Calculated properties

## non-crystalline Si$_{3}$N$_{4}$ with 4.3 surface NH$_{2}$ and 4.3 surface NH per square nanometer, reaction NH2* + benzotriazole → C6H4N3* + NH3, 1.16 nm² cell
r2SCAN+rVV10 results
remark: its edge-sharing tetrahedra may be unusually reactive; one patch of a glass that a learned potential made; the slab has a lower form
product-state length of the newly formed Si–N bond: 1.81 Å

## α-cristobalite SiO$_{2}$(101) with 4.9 Q3 silanols (single Si-OH) per nm², reaction O-SiH2(NHtBu)* + NH3 → O-SiH2(NH2)* + tBuNH2 (co-reactant's ligand exchange; following O-H* + SiH2(NHtBu)2 → O-SiH2(NHtBu)* + tBuNH2; the grafted Si is bonded to one O of the surface), 1.63 nm² cell
r2SCAN+rVV10 results
bond distance of the new Si-N bond in the product state: 1.75 Å
bond distance of the new H-O bond in the product state: 0.97 Å

## Si(111), with one H on each top Si atom, etch step (*Si)3SiH + NH3(g) → (*Si)2SiH(NH2) + *SiH (NH3 breaking the Si-Si back bond), 1.15 nm² cell
r2SCAN+rVV10 results
Si-N distance of the newly formed bond in the product: 1.74 Å
Si-H distance of the newly formed bond in the product: 1.49 Å